{"compound": "Ba2SnF6", "space_group": "Immm", "method": "WC", "volume [Å³/atom]": 18.4}
{"compound": "SnPS3", "space_group": "R-3", "measured": "SnPS3 (Pc): density 3.56 g/cm³", "method": "r2SCAN+rVV10", "lattice constant a [Å]": 6.586, "lattice constant c [Å]": 19.22, "density [g/cm³]": 3.393, "mean distance to the nearest neighbour [Å]": 2.208, "shortest distance from P to its first shell of neighbours [Å]": 2.034, "longest distance from P to its first shell of neighbours [Å]": 2.210}